Task: estimate the DFT (r2SCAN) result for an O atom (bonded to 1 Ga and 2 Zn; to 2 Ga and 1 Zn without the defect; 1.70 Å from the defect) at an O vacancy holding one H (charge +1; as H on metal; the missing O was bonded to 2 Ga and 2 Zn; nearest metals Zn at 1.7 Å, Ga at 1.7 Å, Ga at 2.3 Å, Zn at 2.6 Å and Zn at 3.6 Å) in amorphous-phase InGaZnO4 (remark: not checked against measurements; a learned potential made the glass; without the cell's charged background, about 0.2 eV higher per unit of positive charge; with the core hole its sign may differ).
Answer: initial-state O 1s binding-energy shift (relative to its element's mean in the defect-free film) 0.21 eV and initial-state O 1s binding-energy shift (relative to the same atom without the defect) -0.03 eV